- β-ZrSi(100), 5.6 Å film: DFT-HSE06 D(E) averaged from about 0.2 eV below to about 0.2 eV above E_F 0.545 states/eV per atom
- RuRh, (101̄1)-oriented slab, about 9 Å thick ({20-21} on the underlying hexagonal axes), with Ni for the outermost Rh: DFT-HSE06 D(E) averaged from about 0.2 eV below to about 0.2 eV above E_F 0.792 states/eV per atom
- Y₄SiAs₂Se in I4̄m2: DFT-r2SCAN D(E) averaged from about 0.2 eV below to about 0.2 eV above E_F 0.130 states/eV per atom
- Cu2Sn3 in R-3c, (0001) surface, 5.2 Å film: DFT-HSE06 D(E) averaged from about 0.2 eV below to about 0.2 eV above E_F 0.339 states/eV per atom
- BaPdAgZn in R3m, (11-20) surface, 11.2 Å film: DFT-PBEsol D(E) averaged from about 0.2 eV below to about 0.2 eV above E_F 0.483 states/eV per atom
- La₆RhCo₂(112̄0) in P3̄1m, 7.0 Å film: HISS D(E) averaged from about 0.2 eV below to about 0.2 eV above E_F 0.931 states/eV per atom
- IrPdSi₂(010) in Pmc2₁, 12.1 Å film: DFT-PBEsol D(E) averaged from about 0.2 eV below to about 0.2 eV above E_F 0.217 states/eV per atom
- NiAs-type TiSe: DFT-r2SCAN D(E) averaged from about 0.2 eV below to about 0.2 eV above E_F 0.648 states/eV per atom, mean Fermi speed 2.482 10⁵ m/s